Computed values

compound & symmetry & system & functional & remark & result \\
\hline
monoclinic ZrO2 & P21/c & substitutional Sr impurity at the Zr site, net spin moment: 2 μB for charge +2, 1 μB for charge +1, metastable defect configuration for charge +1 & HISS & the same atoms are lower as another defect; from an extrapolated curve; such barriers missed their lab check, and real ones can be far lower & Marcus barrier for electron capture in charge state +2 2.43 eV \\
the reaction Al(C2H5)2I* → Al(C2H5)I* + C2H5* on Al/Cu-terminated θ-CuAl2(101) & - & - & harmonic transition-state theory on optB88-vdW//rev-vdW-DF2 & the same calculation in rev-vdW-DF2 missed its lab check on barriers; the barrier may be far too high, as the path may not begin at the reactant's lowest pose; no saddle was found on the path & log10 of the backward rate constant in site⁻¹ s⁻¹ at 300 °C and unit coverages 9.5; log10 of the reaction probability per incident gas molecule at 300 °C 0.0 \\
NH2-terminated α-cristobalite SiO2(101) at 4.9 NH2 nm⁻² & - & etch step (*O)3Si(NH2) + HCl(g) → (*O)2SiCl(NH2) + *OH (HCl breaking the Si-O back bond), 1.63 nm² slab model & RPBE//r2SCAN+rVV10 & r2SCAN+rVV10 missed its lab check on barriers; a higher saddle may lie on the way; the surface is metastable, as it has a lower form & barrier height relative to the separated reactants 1.57 eV; backward activation energy Ea,b 0.27 eV \\
TiO2(101) (anatase, clean surface) & - & F atom (in C5HF6O2; bonded to C; one of 6 alike) of reacted hexafluoroacetylacetone (enol) (split into C5HF6O2 (on Ti) and H (on O)), adsorption density 0.86 nm⁻² & r2SCAN ΔSCF on r2SCAN+rVV10 geometries & not checked against measurements; other products may be lower & ΔEB(F 1s) vs. F bonded to C in gas-phase Hhfac, mean of 6 alike atoms -1.07 eV; initial-state part of the F 1s shift (relative to F bonded to C in gaseous Hhfac, a mean over 6 such atoms) -0.07 eV; final-state (screening) part of the F 1s shift (relative to F bonded to C in gaseous Hhfac, a mean over 6 such atoms) -1.00 eV \\